Simulation summary

amorphous phase of In-Ga-Zn-O with 1:1:2 cation stoichiometry, O atom (bonded to 1 In, 2 Ga and 1 Zn at 1.85 to 2.33 Å), non-defective cell, melt-quench realization 3 | r2SCAN (remark: such values missed their lab check; a learned potential made the glass) | quadrupole coupling C_Q of ¹⁷O 3.35 MHz | field-gradient asymmetry η 0.68
low-density non-crystalline InGaZnO4 (mass density 5.53 g/cm³), O atom (bonded to 1 In, 1 Ga and 1 Zn; 3.84 Å from the defect) at interstitial H (charge -1; as a hydroxyl; nearest metals In at 2.5 Å, In at 2.7 Å, Ga at 2.9 Å, In at 3.0 Å and Ga at 3.0 Å) | LAK on r²SCAN geometries (remark: such values missed their lab check; a learned potential made the glass; it may ionize in a larger cell; metals trap two of the electrons, and in HSE06 such forms are almost never as stable as charge +1) | quadrupole coupling C_Q of ¹⁷O 4.63 MHz
amorphous phase of In-Ga-Zn-O with 3:1:1 cation stoichiometry, O atom (bonded to 1 In, 1 Ga and 1 Zn at 1.83 to 2.06 Å), non-defective cell, melt-quench realization 3 | r2SCAN (remark: such values missed their lab check; a learned potential made the glass) | quadrupole coupling C_Q of ¹⁷O 5.71 MHz | field-gradient asymmetry η 0.64
Ga2O3 with an amorphous structure, O atom (bonded to 3 Ga; 3.08 Å from the defect) (the 3rd highest in coupling of 3 such) at an O vacancy (charge 0; the missing O was bonded to 3 Ga; nearest metals Ga at 1.3 Å, Ga at 1.8 Å, Ga at 1.9 Å, Ga at 3.2 Å and Ga at 3.4 Å) | HSE06 on r²SCAN geometries (remark: such values missed their lab check; a learned potential made the glass; includes a lasting rearrangement of the glass) | quadrupole coupling C_Q of ¹⁷O 5.37 MHz
amorphous In-Ga-O with In:Ga = 1:5, O atom (bonded to 1 In and 2 Ga at 1.82 to 2.20 Å), non-defective cell, melt-quench realization 2 | LAK on r²SCAN geometries (remark: such values missed their lab check; a learned potential made the glass) | quadrupole coupling C_Q of ¹⁷O 5.91 MHz
amorphous Ga-Zn oxide (Ga:Zn = 1:5), O atom (bonded to 1 Ga and 3 Zn at 1.88 to 2.02 Å), defect-free, quenched sample 1 | LAK on r²SCAN geometries (remark: such values missed their lab check; a learned potential made the glass) | quadrupole coupling C_Q of ¹⁷O 2.81 MHz
amorphous phase of In-Ga-Zn-O with 2:2:1 cation stoichiometry, O atom (bonded to 2 Ga and 1 Zn; 2.77 Å from the defect) at interstitial H (charge -1; as H on metal; nearest metals Ga at 1.6 Å, In at 1.9 Å, Ga at 2.7 Å, Zn at 3.1 Å and Ga at 3.2 Å) | LAK on r²SCAN geometries (remark: such values missed their lab check; a learned potential made the glass; usually not the lowest form at this charge) | quadrupole coupling C_Q of ¹⁷O 5.04 MHz
amorphous In-Ga-Zn oxide (In:Ga:Zn = 3:1:2), O atom (bonded to 3 In and 1 Zn; 3.48 Å from the defect) at interstitial H (charge -1; as a hydroxyl; nearest metals Ga at 2.3 Å, In at 2.7 Å, In at 2.7 Å, Zn at 3.1 Å and In at 3.2 Å) | LAK on r²SCAN geometries (remark: such values missed their lab check; a learned potential made the glass; metals trap two of the electrons, and in HSE06 such forms are almost never as stable as charge +1; includes a lasting rearrangement of the glass; the sign means little, as η is near 1) | quadrupole coupling C_Q of ¹⁷O 2.07 MHz
amorphous phase of In-Ga-Zn-O with 4:2:3 cation stoichiometry, O atom (bonded to 2 In, 1 Ga and 1 Zn; 3.08 Å from the defect) at interstitial H (charge -1; as H on metal; nearest metals In at 1.8 Å, Zn at 1.8 Å, Ga at 2.8 Å, In at 2.9 Å and Zn at 3.0 Å) | LAK on r²SCAN geometries (remark: such values missed their lab check; a learned potential made the glass; usually not the lowest form at this charge) | quadrupole coupling C_Q of ¹⁷O 2.14 MHz
amorphous phase of In-Ga-Zn-O with 2:1:2 cation stoichiometry, O atom (bonded to 3 In and 1 Zn; to 2 In and 1 Zn without the defect; 2.61 Å from the defect) at interstitial H (charge -1; as H on metal; nearest metals In at 1.8 Å, Zn at 1.8 Å, In at 3.0 Å, Zn at 3.1 Å and Zn at 3.2 Å) | r2SCAN (remark: such values missed their lab check; a learned potential made the glass; usually not the lowest form at this charge; the sign means little, as η is near 1) | quadrupole coupling C_Q of ¹⁷O 2.42 MHz | field-gradient asymmetry η 0.91
amorphous phase of In-Ga-Zn-O with 5:1:3 cation stoichiometry, O atom (bonded to 2 In and 2 Zn; to 3 In and 1 Zn without the defect; 2.74 Å from the defect) at interstitial H (charge -1; as a hydroxyl; nearest metals Zn at 2.7 Å, In at 2.8 Å, In at 2.8 Å, In at 2.8 Å and Zn at 2.9 Å) | LAK on r²SCAN geometries (remark: such values missed their lab check; a learned potential made the glass; it may ionize in a larger cell; metals trap two of the electrons, and in HSE06 such forms are almost never as stable as charge +1; includes a lasting rearrangement of the glass; the sign means little, as η is near 1) | quadrupole coupling C_Q of ¹⁷O 1.64 MHz
amorphous phase of In-Ga-Zn-O with 1:3:6 cation stoichiometry, O atom (bonded to 1 In, 1 Ga and 2 Zn at 1.85 to 2.63 Å), non-defective cell, melt-quench realization 2 | r2SCAN (remark: such values missed their lab check; a learned potential made the glass) | quadrupole coupling C_Q of ¹⁷O 2.85 MHz | field-gradient asymmetry η 0.53
amorphous Ga-Zn-O with Ga:Zn = 1:1, O atom (bonded to 2 Ga and 2 Zn; to 2 Ga and 1 Zn without the defect; 3.07 Å from the defect) at an O vacancy (charge +2; the missing O was bonded to 2 Ga and 1 Zn; nearest metals Ga at 1.9 Å, Ga at 2.0 Å, Zn at 2.2 Å, Zn at 3.1 Å and Ga at 3.2 Å) | r2SCAN (remark: such values missed their lab check; a learned potential made the glass) | quadrupole coupling C_Q of ¹⁷O 3.06 MHz | field-gradient asymmetry η 0.73
amorphous In-Ga-O with In:Ga = 1:1, O atom (bonded to 3 In and 1 Ga at 1.85 to 2.40 Å), non-defective cell, melt-quench realization 4 | r²SCAN with semicore states (remark: such values missed their lab check; a learned potential made the glass) | quadrupole coupling C_Q of ¹⁷O 2.96 MHz
amorphous phase of In-Ga-Zn-O with 10:1:1 cation stoichiometry, O atom (bonded to 3 In; to 3 In and 1 Zn without the defect; 3.06 Å from the defect) at interstitial H (charge +1; as a hydroxyl; nearest metals In at 2.6 Å, In at 2.6 Å, In at 3.0 Å, In at 3.1 Å and In at 3.2 Å) | HSE06 on r²SCAN geometries (remark: such values missed their lab check; a learned potential made the glass; includes a lasting rearrangement of the glass) | quadrupole coupling C_Q of ¹⁷O 3.06 MHz
amorphous In-Ga-Zn oxide (In:Ga:Zn = 2:3:1), O atom (bonded to 2 In, 1 Ga and 1 Zn at 1.96 to 2.31 Å), defect-free, quenched sample 2 | r²SCAN with semicore states (remark: such values missed their lab check; a learned potential made the glass) | quadrupole coupling C_Q of ¹⁷O 2.92 MHz
amorphous phase of In-Ga-Zn-O with 1:2:1 cation stoichiometry, O atom (bonded to 1 In, 1 Ga and 1 Zn; 3.32 Å from the defect) at interstitial H (charge -1; as H on metal; nearest metals In at 1.8 Å, In at 2.6 Å, In at 3.2 Å, In at 3.4 Å and Ga at 3.4 Å) | HSE06 on r²SCAN geometries (remark: such values missed their lab check; a learned potential made the glass; usually not the lowest form at this charge) | quadrupole coupling C_Q of ¹⁷O 4.94 MHz
amorphous phase of In-Ga-Zn-O with 1:4:1 cation stoichiometry, O atom (bonded to 1 In and 2 Ga; 3.58 Å from the defect) at interstitial H (charge +1; as a hydroxyl; nearest metals Ga at 2.4 Å, Ga at 2.5 Å, Ga at 2.6 Å, Ga at 2.6 Å and In at 2.7 Å) | r2SCAN (remark: such values missed their lab check; a learned potential made the glass) | quadrupole coupling C_Q of ¹⁷O 3.56 MHz | field-gradient asymmetry η 0.50
In2O3 with an amorphous structure, O atom (bonded to 4 In at 2.14 to 2.30 Å), non-defective cell, melt-quench realization 3 | r2SCAN (remark: such values missed their lab check; a learned potential made the glass) | quadrupole coupling C_Q of ¹⁷O -2.36 MHz | field-gradient asymmetry η 0.23
amorphous Ga-Zn-O with Ga:Zn = 2:1, O atom (bonded to 2 Ga and 2 Zn; to 2 Ga and 1 Zn without the defect; 2.89 Å from the defect) at an O vacancy holding one H (charge -1; as H on metal; the missing O was bonded to 3 Ga; nearest metals Ga at 1.8 Å, Ga at 2.4 Å, Ga at 2.5 Å, Ga at 2.6 Å and Zn at 3.0 Å) | r2SCAN (remark: such values missed their lab check; a learned potential made the glass; metals trap two of the electrons, and in HSE06 such forms are almost never as stable as charge +1) | quadrupole coupling C_Q of ¹⁷O 2.57 MHz | field-gradient asymmetry η 0.61
amorphous phase of In-Ga-Zn-O with 4:1:1 cation stoichiometry, O atom (bonded to 3 In and 1 Ga; 3.01 Å from the defect) at interstitial H (charge +1; as a hydroxyl; nearest metals In at 2.7 Å, In at 2.7 Å, In at 2.8 Å, In at 3.0 Å and In at 3.1 Å) | r2SCAN (remark: such values missed their lab check; a learned potential made the glass; the structure isn't a minimum in HSE06; includes a lasting rearrangement of the glass) | quadrupole coupling C_Q of ¹⁷O 3.17 MHz | field-gradient asymmetry η 0.49
amorphous In-Ga-Zn oxide (In:Ga:Zn = 1:3:2), O atom (bonded to 2 In, 1 Ga and 1 Zn; 2.96 Å from the defect) at interstitial H (charge -1; as H on metal; nearest metals Zn at 1.7 Å, Zn at 1.7 Å, Zn at 2.4 Å, Zn at 3.1 Å and In at 3.1 Å) | HSE06 on r²SCAN geometries (remark: such values missed their lab check; a learned potential made the glass; usually not the lowest form at this charge) | quadrupole coupling C_Q of ¹⁷O -2.27 MHz
amorphous In-Ga-Zn oxide (In:Ga:Zn = 2:1:1), O atom (bonded to 4 In; 3.27 Å from the defect) at an O vacancy holding one H (charge -1; as H on metal; the missing O was bonded to 1 In, 1 Ga and 1 Zn; nearest metals Zn at 1.9 Å, In at 2.2 Å, Ga at 2.4 Å, Ga at 3.0 Å and Ga at 3.4 Å) | r2SCAN (remark: such values missed their lab check; a learned potential made the glass; metals trap two of the electrons, and in HSE06 such forms are almost never as stable as charge +1; includes a lasting rearrangement of the glass) | quadrupole coupling C_Q of ¹⁷O -1.56 MHz | field-gradient asymmetry η 0.38
amorphous phase of In-Ga-Zn-O with 3:2:1 cation stoichiometry, O atom (bonded to 1 In, 1 Ga and 1 Zn; 3.90 Å from the defect) at an O vacancy holding one H (charge +1; as H on metal; the missing O was bonded to 2 In and 2 Ga; nearest metals Ga at 2.1 Å, In at 2.2 Å, In at 2.2 Å, Ga at 2.4 Å and In at 3.5 Å) | r2SCAN (remark: such values missed their lab check; a learned potential made the glass; the sign means little, as η is near 1) | quadrupole coupling C_Q of ¹⁷O 4.09 MHz | field-gradient asymmetry η 0.97